First-principles data

Compound, Space group, Case, Theory, Remark, Result
ordered AlSb0.75As0.25, P-43m, "interstitial N atom (N_{i}), alloy with ordered site occupancies", G0W0@r2SCAN + r2SCAN+rVV10 relaxation energies, "a lower state may be missing; spin-orbit coupling matters here, and is left out; not converged with the cell's size; not checked against measurements", trap level Et − Ev (+1/0) 0.38 eV; trap level Et − Ev (0/−1) 1.01 eV
GaAlSb2, P-4m2, "Pb on Al's site, an ordered alloy", DD-RSH-CAM, "spin-orbit coupling matters here, and is left out; this method missed its lab check", trap level Et − Ev (+1/0) 1.00 eV; trap depth Ec − Et (+1/0) 0.16 eV
diamond cubic silicon, -, "Pt–Ge complex (PtSi–GeSi), spin magnetic moments of 0 and 1 μB in charge states 0 and -1, respectively", HISS, the spin is unsure; the pair isn't bound at some charges; this method missed its lab check, trap level Et − Ev (0/−1) 1.08 eV; trap depth Ec − Et (0/−1) 0.34 eV
cubic Y2O3, Ia-3, "Hf on Y's site next to N on O's site, in its lowest form at each charge", DFT (r2SCAN), its two charges lie on unlike sites or axes; not checked against measurements, "trap level Et − Ev (+1/0) 1.34 eV; d(ET − EV)/dp, +1/0 level -3 meV/GPa; pressure coefficient of the energy separation from the (+1/0) level up to the CBM 31 meV/GPa"
disilicon dinitride oxide (Si2N2O), Cmc2_1, "C–C complex (CN–CN), ground-state configuration in each charge state", DFT (r2SCAN), one charge would lose its carrier to a band; not checked against measurements, "trap level Et − Ev (+2/0) -0.17 eV; d(ET − EV)/dp, +2/0 level 21 meV/GPa; pressure coefficient of the energy separation from the (+2/0) level up to the CBM 46 meV/GPa"
ordered In0.5Al0.5P, P-4m2, interstitial Ag atom (Ag_{i}), DD-RSH-CAM, a lower state may be missing; less sure for a partly filled d or f shell; a charge may not be stable; this method missed its lab check, trap level Et − Ev (+1/−1) 2.28 eV; trap depth Ec − Et (+1/−1) 0.10 eV
sapphire (alumina), -, "interstitial Cu atom (Cu_{i}), μ_tot(q = 0) = 1 μB, μ_tot(q = -1) = 0 μB, q = 0 in a metastable atomic configuration", DFT (r2SCAN), one charge is never the lowest (negative U); this method missed its lab check, trap level Et − Ev (0/−1) 5.80 eV; trap depth Ec − Et (0/−1) 1.35 eV
tetragonal perovskite barium titanate, -, Pt-for-Ba substitution (PtBa), r2SCAN with HSE06 band edges, "the perfect host is probably unstable at 0 K; spin-orbit coupling matters here, and is left out; less sure for a partly filled d or f shell; the host's gap is unsure", trap level Et − Ev (+5/+1) 0.93 eV; trap depth Ec − Et (+5/+1) 2.38 eV; trap level Et − Ev (+1/0) 1.40 eV; trap depth Ec − Et (+1/0) 1.91 eV
an extra Ta atom in amorphous Si3N4, -, mean over cells' lowest sites, HSE06 on r2SCAN geometries, not checked against measurements; a learned potential made the glass; the guest binds to a flaw of the glass in some cells, trap level Et − Ev (+4/+3) 0.48 eV; trap level Et − Ev (+3/+2) 1.13 eV; trap level Et − Ev (+2/+1) 1.67 eV
single Ag impurity atom in fluorosilicate glass (FSG) (SiOF) with 7% F, -, averaged over the lowest-energy site in each cell, r2SCAN+rVV10 on r2SCAN geometries, not checked against measurements; the glass is a bond-switching model, trap level Et − Ev (+1/0) 4.18 eV; trap level Et − Ev (0/−1) 5.27 eV
ordered GeSe0.75S0.25, P-1, "Ir-for-Ge substitution (IrGe), ordered alloy, 2i site coordinated by 1 S and 2 Se, mean distance 2.53 Å", DD-RSH-CAM, "spin-orbit coupling matters here, and is left out; less sure for a partly filled d or f shell; a charge may not be stable", trap level Et − Ev (−2/−3) 1.20 eV; trap depth Ec − Et (−2/−3) 0.21 eV
m-zirconia, -, "vacancy–Ca complex (VO–CaZr), ground-state configuration in each charge state", DFT (r2SCAN), not checked against measurements, "trap level Et − Ev (−1/−2) 4.10 eV; d(ET − EV)/dp, -1/-2 level 9 meV/GPa; pressure coefficient of the energy separation from the (-1/-2) level up to the CBM -8 meV/GPa"
alpha-quartz silica, -, "F–Al complex (F_{i}–Al_{Si}), spin magnetic moments of 1 and 0 μB in charge states +1 and 0, respectively", HISS, the same atoms are lower as another defect; this method missed its lab check, trap level Et − Ev (+1/0) 0.60 eV; trap depth Ec − Et (+1/0) 8.37 eV
galena (lead sulfide), Fm-3m, La-for-Pb substitution (LaPb), HSE06 + a hydrogenic model with r2SCAN's band mass, "spin-orbit coupling matters here, and is left out; less sure for a partly filled d or f shell; this method missed its lab check", trap level Et − Ev (+1/0) 0.80 eV; trap depth Ec − Et (+1/0) 0.00 eV
silicon carbodiimide nitride (Si2CN4), Aea2, Ta-for-Si substitution (TaSi), r2SCAN with HSE06 band edges, "spin-orbit coupling matters here, and is left out; less sure for a partly filled d or f shell; the host's gap may be too narrow; this method missed its lab check", trap level Et − Ev (+1/0) 3.27 eV; trap depth Ec − Et (+1/0) 2.51 eV; trap level Et − Ev (0/−1) 4.21 eV; trap depth Ec − Et (0/−1) 1.56 eV
rutile magnesium fluoride, P4_2/mnm, interstitial Ni atom (Ni_{i}), r2SCAN with HSE06 band edges, a lower state may be missing; less sure for a partly filled d or f shell; a charge may not be stable; the host's gap may be too narrow, trap level Et − Ev (−1/−2) 9.30 eV; trap depth Ec − Et (−1/−2) 0.17 eV
hexagonal gallium nitride, -, "vacancy–S complex (VGa–SN), ground-state configuration in each charge state", hybrid DFT (HSE06), the spin is unsure; its two charges lie on unlike sites or axes; not checked against measurements, "trap level Et − Ev (+1/0) 1.15 eV; d(ET − EV)/dp, +1/0 level -7 meV/GPa; pressure coefficient of the energy separation from the (+1/0) level up to the CBM 45 meV/GPa"
2H-aluminum nitride, -, "vacancy–vacancy complex (VN–VAl), spin magnetic moments of 0 and 1 μB in charge states +2 and +1, respectively", HISS, the spin is unsure; may be a broken-symmetry spin state; this method missed its lab check, trap level Et − Ev (+2/+1) 1.71 eV; trap depth Ec − Et (+2/+1) 4.91 eV
ordered Mg0.5Zn0.5Se, P-4m2, "P-for-Mg substitution (PMg), alloy with ordered site occupancies", hybrid DFT (HSE06), a charge may not be stable; the host's gap may be too narrow, trap level Et − Ev (+3/+2) 0.58 eV; trap depth Ec − Et (+3/+2) 2.36 eV; trap level Et − Ev (+2/+1) 0.75 eV; trap depth Ec − Et (+2/+1) 2.19 eV
macedonite (lead titanate), -, Au-for-Ti substitution (AuTi), G0W0@r2SCAN + r2SCAN relaxation energies, "spin-orbit coupling matters here, and is left out; less sure for a partly filled d or f shell; the host's gap is unsure; not converged with the cell's size; not checked against measurements", trap level Et − Ev (−1/−3) 1.32 eV
InAl3As4, P-43m, "C on As's site, an ordered alloy", DD-RSH-CAM + a hydrogenic model with r2SCAN's band mass, this method missed its lab check, trap level Et − Ev (0/−1) 0.09 eV; trap depth Ec − Et (0/−1) 2.17 eV
single interstitial Ni atom in a-Ta2O5, -, averaged over the lowest-energy site in each cell, PBEsol on r2SCAN geometries, not checked against measurements; a learned potential made the glass, trap level Et − Ev (+3/+2) 0.90 eV; trap level Et − Ev (+2/+1) 1.92 eV; trap level Et − Ev (+1/0) 2.29 eV
zinc-blende indium phosphide, -, "Rh-for-In substitution (RhIn), spin magnetic moments of 0 and 1 μB in charge states +2 and +1, respectively", DFT (r2SCAN), this method missed its lab check, trap level Et − Ev (+2/+1) 0.07 eV; trap depth Ec − Et (+2/+1) 0.96 eV
2H-molybdenum ditelluride, -, Na-for-Mo substitution (NaMo), G0W0@r2SCAN + r2SCAN+rVV10 relaxation energies, a charge may not be stable; not converged with the cell's size; not checked against measurements, trap level Et − Ev (+1/0) 0.00 eV
rutile (titanium dioxide), -, "Hg-for-Ti substitution (HgTi), μ_tot(q = 0) = 0 μB, μ_tot(q = -1) = 1 μB, q = 0 in a metastable atomic configuration", hybrid DFT (HSE06), one charge is never the lowest (negative U); depends on the cell's size, trap level Et − Ev (0/−1) 0.79 eV; trap depth Ec − Et (0/−1) 2.63 eV
IGZO (InGaZnO4), P2/m, "vacancy–N complex (VZn–NO), ordered cation arrangement, on O coordinated by 3 In and 1 Zn at 2.12 Å on average, and after one-electron capture on O coordinated by 2 Ga and 2 Zn at 1.99 Å on average, magnetization 0 μB in charge state +3, 1 μB in charge state +2", DFT (r2SCAN), it has rearranged away from the named sites; the same atoms are lower as another defect; this method missed its lab check, trap level Et − Ev (+3/+2) 0.66 eV; trap depth Ec − Et (+3/+2) 1.13 eV
MgZn3Se4, P-43m, "Ge on Se's site, an ordered alloy", r2SCAN with HSE06 band edges, the host's gap may be too narrow, trap level Et − Ev (+1/0) 0.76 eV; trap depth Ec − Et (+1/0) 1.88 eV; trap level Et − Ev (0/−1) 1.49 eV; trap depth Ec − Et (0/−1) 1.15 eV
single interstitial Co atom in a-La2O3, -, averaged over the lowest-energy site in each cell, HSE06 on r2SCAN geometries, not checked against measurements; a learned potential made the glass; charge or spin leaves the guest in some cells, trap level Et − Ev (+3/+2) 1.04 eV
HfSiO4, I41/amd, interstitial Cu, r2SCAN with HSE06 band edges, a lower state may be missing; less sure for a partly filled d or f shell; the carriers may be the host's own; the host's gap may be too narrow, trap level Et − Ev (+2/+1) 2.08 eV; trap depth Ec − Et (+2/+1) 5.17 eV; trap level Et − Ev (+1/−1) 5.63 eV; trap depth Ec − Et (+1/−1) 1.61 eV
boron nitride (BN), F-43m, Br-for-N substitution (BrN), G0W0@r2SCAN + r2SCAN relaxation energies, an unsure finite-size correction; the host's gap may be too narrow; not converged with the cell's size; not checked against measurements, trap level Et − Ev (+2/+1) 5.01 eV
tetragonal hafnium oxide, -, Rh-for-Hf substitution (RhHf), r2SCAN with HSE06 band edges, less sure for a partly filled d or f shell; a charge may not be stable; the host's gap may be too narrow, trap level Et − Ev (+1/0) 1.61 eV; trap depth Ec − Et (+1/0) 4.75 eV; trap level Et − Ev (−1/−2) 3.35 eV; trap depth Ec − Et (−1/−2) 3.02 eV; trap level Et − Ev (−2/−3) 3.58 eV; trap depth Ec − Et (−2/−3) 2.79 eV
hexagonal lanthanum oxide, -, "C-for-La substitution (CLa), μ_tot(q = -1) = 0 μB, μ_tot(q = -2) = 1 μB, q = -1 in a metastable atomic configuration", hybrid DFT (HSE06), it has rearranged away from the named sites; one charge is never the lowest (negative U); the same atoms are lower as another defect, trap level Et − Ev (−1/−2) 4.40 eV; trap depth Ec − Et (−1/−2) 0.84 eV